Calculated properties

Task: estimate the r2SCAN+rVV10 result for the reaction MoOF3* + H2 → MoHOF2* + HF on native W oxide modelled as amorphous WO₃ at an OH density of 4.1 nm⁻², after the reaction O-H* + MoOF₄ → O-MoOF₃* + HF (simulation cell cross-section 1.46 nm²) (remark: one patch of a glass that a learned potential made; the precursor's own reaction is doubtful).
Answer: d_TS(H–F) of the bond formed in the reaction 1.16 angstrom, d_TS(Mo–H) of the bond formed in the reaction 1.93 angstrom, H-H separation in the transition state, bond broken in the reaction 0.97 angstrom, Mo–F separation at the saddle point for the bond that breaks 3.56 angstrom, TS imaginary frequency (lower bound) 360 cm^-1 and zero-point energy difference between the transition state and the separated reactants 0.05 eV

Task: estimate the r2SCAN+rVV10 result for the reaction O-H* + MoF6 → O-MoF5* + HF on GaN(0001), with OH on three in four of the top Ga atoms and H2O on the rest (1.05 nm² cell) (remark: the polar slab has an unscreened field; the slab has a lower form).
Answer: d_TS(H–F) of the bond formed in the reaction 1.05 angstrom, d_TS(Mo–O) of the bond formed in the reaction 1.79 angstrom, O–H separation at the saddle point for the bond that breaks 1.30 angstrom, Mo–F separation at the saddle point for the bond that breaks 2.92 angstrom, TS imaginary frequency (lower bound) 95 cm^-1 and zero-point energy difference between the transition state and the separated reactants 0.01 eV